Calculated properties

SOGGA run on Heusler-type Mn3Si, Cr_Si center, substituted fraction x = 1/8 (remark: doubtful) finished: electronic density of states near the Fermi level (within about 0.4 eV) = 1.390 states/eV per atom, spin polarisation in the vicinity of the Fermi level = 28.89 %, net spin magnetic moment per cell = 50.32 μB, highest spin moment of any atom = 2.691 μB
SOGGA run on Ag3Cu2 (I4/mmm), Au_Cu center, substituted fraction x = 1/10 (remark: doubtful) finished: electronic density of states near the Fermi level (within about 0.4 eV) = 0.257 states/eV per atom
r2SCAN+D3(BJ) run on HfZr3O (R-3m), F_O center, substituted fraction x = 1/7 finished: electronic density of states near the Fermi level (within about 0.4 eV) = 0.758 states/eV per atom
OFR2 run on ZrNi2In5 (C2/m), Fe_Ni center, substituted fraction x = 1/8 finished: electronic density of states near the Fermi level (within about 0.4 eV) = 0.406 states/eV per atom, spin polarisation in the vicinity of the Fermi level = -9.58 %, net spin magnetic moment per cell = 2.131 μB, highest spin moment of any atom = 2.068 μB
r2SCAN meta-GGA run on TiPt6Zn (P4/mmm) finished: electronic density of states near the Fermi level (within about 0.4 eV) = 0.563 states/eV per atom
r2SCAN meta-GGA run on NaAlSi (P4/nmm), Zn substituting for Si, 1 in 8 finished: electronic density of states near the Fermi level (within about 0.4 eV) = 0.217 states/eV per atom
r2SCAN+rVV10 run on SrPt3P (Pm) finished: electronic density of states near the Fermi level (within about 0.4 eV) = 0.476 states/eV per atom
TM run on rhombohedral Sb finished: electronic density of states near the Fermi level (within about 0.4 eV) = 0.175 states/eV per atom